Compound	Symmetry	Theory	Remark	Energy of mixing from Sc2AlN3 and Sc2GaN3 in the Immm structure [meV/atom]
Sc4AlGaN6	C2/m	LDA	doubtful: it includes the strain energy of another functional's geometry	-1.162